a single Mo adatom on Si(111), with one Cl on each top Si atom was studied in r2SCAN+rVV10 (remark: it has partly or wholly broken a bond of the surface), where its distance to the nearest Cl atom (at the easiest hop's saddle) equals 2.29 Å, its height above the clean surface's outermost atom (at the easiest hop's saddle) equals -0.59 Å and its magnitude of its Hirshfeld spin moment (at the easiest hop's saddle) equals 2.79 μB.